DFT results

Compound	Theory	Remark	Result
P212121 KAs(001) on I41/amd ScVO4(100)	r²SCAN+rVV10	-	W_sep 0.65 J/m²; minimum interfacial distance 2.59 Å; interface dipole -3.04 eV
solid solution of nickel in copper	DFT (r2SCAN)	-	rate of change of γ_SF with solute content 2.340 mJ/m² per at.%; pure-metal stacking-fault energy 51.074 mJ/m²; lattice volume expansion per solute atom -1.343 Å3
Ti6O(0001) (P-31c) on C(111) (Fd-3m)	r²SCAN+rVV10 with HSE06 band edges	this method failed a lab check: a barrier's change between two metals on one substrate	Schottky barrier height for electrons 4.17 eV; Schottky barrier height for holes 1.13 eV
Ni4B3 on ZnSe(001)	r²SCAN with HSE06 band edges	this method failed its lab check	Schottky barrier height for electrons 1.04 eV; Schottky barrier height for holes 1.25 eV
crystalline Zr3WC4 on top of a-HfO2, with 2 O/nm² at the interface	r²SCAN with HSE06 band edges	a learned potential made the glass; doubtful	Schottky barrier height for holes 3.067 eV
film of CaF2(111) (Fm-3m) on Ag(111) (Fm-3m)	r²SCAN+rVV10	this method missed its lab check	out-of-plane electronic dielectric constant of the film 2.21
amorphous Ho0.9Ta0.1O1.6 on 4H-SiC	DFT (r2SCAN)	a learned potential made the glass	volumetric mass density of the gate dielectric 8.395 g cm⁻³; ion-clamped dielectric constant of the insulator 3.796
3C-SiC(100)–RhGa interface	r²SCAN with HSE06 band edges	this method failed its lab check	Schottky barrier height for electrons 0.90 eV; Schottky barrier height for holes 1.32 eV
Bi(0001)/La2O3(0001) interface	r²SCAN+rVV10 with HSE06 band edges	-	Schottky barrier height for electrons 2.74 eV
Zn0.3125Mg0.6875S0.0625Te0.9375/CdTe, (001) orientation, at the in-plane lattice constant of CdTe	HSE06 + SOC	-	ΔE_c (CdTe relative to Zn0.3125Mg0.6875S0.0625Te0.9375) -0.655 eV; ΔE_v (Zn0.3125Mg0.6875S0.0625Te0.9375 relative to CdTe) -0.342 eV; calculated E_g(Zn0.3125Mg0.6875S0.0625Te0.9375) 2.264 eV; calculated E_g(CdTe) 1.266 eV
Os(0001) on Li-ended LiAlO2(101) (γ-LiAlO2 structure)	r²SCAN+rVV10	-	interfacial spacing d 2.13 Å
film of CoPt(100) (P4/mmm) on Sb2Te(0001) (P-3m1)	r²SCAN+rVV10	-	W_sep 2.16 J/m²; minimum interfacial distance 2.63 Å; work function difference (CoPt minus Sb2Te) 0.39 eV